compound & space group & method & E_form [eV/atom] & experiment \\
\hline
B1 CdO & - & HSE & -1.03 & formation enthalpy = -258.35 kJ/mol (monteponite) \\
wurtzite BeSe & - & r²SCAN & -0.93 & - \\
Zn4In2As3I5 & Cmm2, orthorhombic & r2SCAN+rVV10 & -0.47 & - \\
Rb2Sn4TeCl8 & I4/m, tetragonal & HSEsol & -1.20 & - \\
LiO2 & P4/mbm & r²SCAN & -0.93 & - \\
V2BN & Cmcm, orthorhombic & r²SCAN & -1.09 & - \\
InPa3N6 & Ia-3 & r2SCANh & -1.50 & - \\
Sr2AlIrSbO3 & P4/nmm, tetragonal & r²SCAN & -2.31 & - \\
MgGe2Sb2Se2 & R-3m, rhombohedral & r2SCAN+rVV10 & -0.42 & - \\
Ga6ON5 & P3m1, trigonal & r²SCAN & -0.79 & - \\
MgIrSbS3 & P21, monoclinic & r2SCAN+rVV10 & -0.69 & - \\
CsVW2N6 & I41/a, tetragonal & r²SCAN & -0.63 & - \\